Computed values

Q: What does GGA-PBEsol give for Mo5B2As (I4/mcm)?
A: The theoretical band gap is 0.0 eV.

Task: estimate the BEEF-vdW result for substitutional B on the C site (BC) (next to 4 Si) in WSi₂C₃ (No. 156) (sublattice concentration 1/12).
Answer: density of states within about 0.4 eV of the Fermi energy 0.292 states/eV per atom